Simulation summary

r2SCAN+rVV10 run on C7H4O3Pb [P2_1/c] finished: atomic volume = 11.1 A^3/atom
r2SCAN run on La2RhAl7 [P-4m2] finished: mean Bader effective charge QB of La = 1.37 e, mean Bader effective charge QB of Rh = -2.27 e, mean Bader effective charge QB of Al = -0.07 e
r2SCAN+rVV10 run on C2H4N5NaO6 [C2/c] finished: C 2p PDOS per atom integrated over occupied states = 2.1, DOS-weighted average of E − E_VBM over occupied C 2p states = -4.62 eV, O 2p PDOS per atom integrated over occupied states = 4.6, DOS-weighted average of E − E_VBM over occupied O 2p states = -2.47 eV, N 2p PDOS per atom integrated over occupied states = 2.9, DOS-weighted average of E − E_VBM over occupied N 2p states = -4.27 eV
r2SCAN run on Gd5O4(SeO3)2Br3 [C2/m] finished: atomic volume = 17.3 A^3/atom
r2SCAN run on Cu4TeS3 [Pmn2_1] finished: unscreened plasma frequency = 3.32 eV, root-mean-square Fermi velocity = 3.44 ×10⁵ m/s, figure of merit ρ0λ = 16.6 ×10⁻¹⁶ Ω m², lowest plasma frequency ωp = 3.02 eV, largest intraband plasma frequency = 3.84 eV, resistivity scaling figure of merit ρλ for the best axis = 12.7 ×10⁻¹⁶ Ω m²
r2SCAN+rVV10 run on BaAu2SnSe3S [P1] finished: mean Ba Bader volume = 28.8 Å³, mean Au Bader volume = 27.3 Å³, mean Sn Bader volume = 19.5 Å³, mean Se Bader volume = 31.2 Å³, mean S Bader volume = 28.3 Å³
r2SCAN run on Ca2Pt3In [R-3m] finished: ε2 at 3 eV excluding the intraband (Drude) term = 8.1, ε2 at 5 eV excluding the intraband (Drude) term = 4.7
r2SCAN shifted to the HSE06 gap run on K2Pd(SeO4)2 [P-1] finished: photon energy at which the direct absorption coefficient reaches 1 μm⁻¹ = 3.98 eV, theoretical optical absorption onset relative to Eg = 0.13 eV, photon energy at which the direct absorption coefficient reaches 10 μm⁻¹ = 5.38 eV, direct absorption coefficient at 589 nm = 0.00 per μm, photovoltaic efficiency limit of a 0.5 μm film from direct optical transitions = 0.1 %